Simulation summary

PbLaAlO4 (I4mm) was studied in HSE06@PBE, where its calculated electronic band gap equals 3.4 eV.
orthorhombic Ru4Nb3Ti (No. 65) was studied in GGA-PBE, where its unit-cell edge length a equals 6.677 Å, its lattice parameter b equals 12.14 Å, its c equals 3.068 Å, its D_calc equals 9.764 g/cm³ and its mean NN distance equals 2.681 Å.
WMoN2 (P3m1) (+1.5% uniaxial strain along [0001]) was studied in MACE-MPA-0 (machine-learned potential), where its energy difference ΔE with respect to the unstrained lattice equals 2.203 meV atom⁻¹ and its stress along the uniaxial loading direction (positive for tension) equals 3.959 GPa.
monoclinic SiSn (No. 8) was studied in GGA-PBEsol (remark: doubtful), where its DOS within ~0.2 eV of EF equals 0.077 states/eV per atom.
orthorhombic Pd2PbO3 (No. 65) was studied in GGA-PBEsol, where its volume per atom equals 15 A^3/atom.
orthorhombic YHO2 (No. 62) was studied in GGA-PBEsol (remark: doubtful: it includes the strain energy of another functional's geometry), where its E_form equals -2.7 eV/atom.
Within GGA-PBEsol, tetragonal GaInP2 (No. 115) (on the lattice of InGaAs2) is found to have a stiffness matrix element C33 of 79.78 GPa, a stiffness matrix element C44 of 44.12 GPa, an isotropic Poisson ratio (VRH) of 0.163, an isotropic aggregate VP of 4.730 km s⁻¹, a polycrystalline shear wave velocity of 3.002 km s⁻¹ and a Debye characteristic temperature from elastic data of 334.4 K.
Within GGA-PBEsol, trigonal Ga3PAsSb (No. 156) (remark: doubtful) is found to have a Voigt–Reuss–Hill shear modulus of 36.75 GPa, a Young's modulus (Voigt–Reuss–Hill average) of 92.79 GPa, a stiffness matrix element C11 of 116.5 GPa, a stiffness matrix element C12 of 43.73 GPa, a stiffness matrix element C13 of 32.62 GPa and a stiffness matrix element C33 of 135.6 GPa.